Simulation summary

With ωB97M-V/SMD//B3LYP-D4, we obtain for the aqueous cleavage of the Si-Ge bond of Si(GeH3)(OH)2-GeH3 (a cluster model of SiGe) by F⁻ (1 further explicit water, etchant at 1 mol/L, associative path) (remark: this method missed its lab check; with so few waters the separated reactants lie too high, so the etchant seems too reactive) an electronic energy of the exit-channel complex relative to the separated-reactant asymptote of -136.2 kJ/mol.
With ωB97M-V/SMD//B3LYP-D4, we obtain for the aqueous cleavage of the In-O bond of In(OH)2(H2O)-OGa(OH)2(H2O) (a cluster model of an oxide of In, Ga, Zn or Sn, such as IGZO or ITO) by H2O2 (keeping its O-O bond) (3 added explicit waters, c(etchant) = 1 mol/L, via initial addition of the new group to the metal) (remark: this method missed its lab check; includes the metal's uptake of water; the metal may hold too few waters; forms with a further bridge, which can be much lower, were left out) an electronic energy of the exit-channel complex relative to the separated-reactant asymptote of -94.3 kJ/mol.
With ωB97M-V/SMD//B3LYP-D4, we obtain for the aqueous cleavage of the Si-O bond of Si(CH2OH)(OH)2-OSiH3 (a cluster model of a low-k film or a silane's monolayer) by H3PO4 (3 further explicit waters, etchant at 1 mol/L, associative path) (remark: this method missed its lab check) an electronic energy of the exit-channel complex relative to the separated-reactant asymptote of -34.9 kJ/mol.
With ωB97M-V/SMD//B3LYP-D4, we obtain for the aqueous cleavage of the Si-Ge bond of Si(OH)2-Ge on an edge of a ten-atom cage cut from silicon and capped with H, as on a (100) face, with Si elsewhere (a cluster model of SiGe) by F⁻ (3 added explicit waters, c(etchant) = 1 mol/L, along the associative path) (remark: this method missed its lab check) an electronic energy of the exit-channel complex relative to the separated-reactant asymptote of -116.8 kJ/mol.
Calculations on the aqueous cleavage of the Si-H bond of SiH(GeH3)(OH)-H (a cluster model of SiGe) by OH⁻ (3 further explicit waters, etchant at 1 mol/L, associative path) with ωB97M-V/SMD//B3LYP-D4 (remark: this method missed its lab check) yield an electronic energy of the exit-channel complex relative to the separated-reactant asymptote of -133.0 kJ/mol.
Calculations on the aqueous cleavage of the Si-Si bond of Si(NH2)3-SiH3 (a cluster model of silicon-rich nitride) by water (extra explicit H2O: 3, medium: pure water, mechanism: associative) with ωB97M-V/SMD//B3LYP-D4 (remark: this method missed its lab check) yield an electronic energy of the exit-channel complex relative to the separated-reactant asymptote of -178.1 kJ/mol.
With ωB97M-V/SMD//B3LYP-D4, we obtain for aqueous-phase rupture of the Si–N linkage in Si(CH3)(NH2)2-NHSiH3, a cluster mimicking SiCN, by HF2⁻ in the presence of NH4⁺ (with 3 extra water molecules treated explicitly, 1 mol L⁻¹ preassembled etchant, via an associative pathway) (remark: this method missed its lab check) an electronic energy of the exit-channel complex relative to the separated-reactant asymptote of -121.9 kJ/mol.
With ωB97M-V/SMD//B3LYP-D4, we obtain for the aqueous cleavage of the Si-N bond of SiF3-NHCH3 (a cluster model of SiCN) by acid hydrolysis with H3O⁺ (3 further explicit waters, etchant at 1 mol/L, associative path) (remark: this method missed its lab check; probably too high, as the hydronium must stay beside the bond) an electronic energy of the exit-channel complex relative to the separated-reactant asymptote of -150.8 kJ/mol.
Calculations on the aqueous cleavage of the Sn-O bond of SnF3-OSi(OH)3 (a cluster model of a silicate of Sn) by HF with H3O⁺ (3 further explicit waters, etchant at 1 mol/L, its parts already together, a path on which the metal first binds the new group) with ωB97M-V/SMD//B3LYP-D4 (remark: this method missed its lab check; includes the metal's uptake of water; the metal may hold too few waters; forms with a further bridge, which can be much lower, were left out) yield an electronic energy of the exit-channel complex relative to the separated-reactant asymptote of -192.7 kJ/mol.
Calculations on the Si-Si bond of the SiGe cluster model Si(OH)3-Si(GeH3)3 undergoing oxidation by peroxyacetic acid in aqueous solution (microsolvated by 3 additional H2O, c(etchant) = 1 mol/L, oxidation in multiple steps) with ωB97M-V/SMD//B3LYP-D4 (remark: this method missed its lab check) yield an electronic energy of the exit-channel complex relative to the separated-reactant asymptote of -583.3 kJ/mol.
With ωB97M-V/SMD//B3LYP-D4, we obtain for the aqueous-phase reaction of OH⁻ with SiF3-SiH(SiH3)2 (Si cluster model) that breaks the Si-Si bond (3 added explicit waters, c(etchant) = 1 mol/L, along the associative path) (remark: this method missed its lab check) an electronic energy of the exit-channel complex relative to the separated-reactant asymptote of -249.8 kJ/mol.
Calculations on the aqueous cleavage of the Ge-O bond of Ge(OH)3-OSiH3 (a cluster model of SiGe's oxide) by H3PO4 (6 further explicit waters, etchant at 1 mol/L, associative path) with ωB97M-V/SMD//B3LYP-D4 (remark: this method missed its lab check) yield an electronic energy of the exit-channel complex relative to the separated-reactant asymptote of -47.2 kJ/mol.